Calculated properties

With one-shot HSE06 on r2SCAN+rVV10 orbitals and geometries, we obtain for a free-standing α-Ga₂O₃(112̄0) thin film (corundum, R3̄c, 2 cation layers) (indexed on a 5.0 × 5.0 × 13.4 Å cell, bare) (remark: not checked against measurements) an energy of the crystal that it was cut from relative to the bulk β (C2/m) phase of 72.4 meV per cation.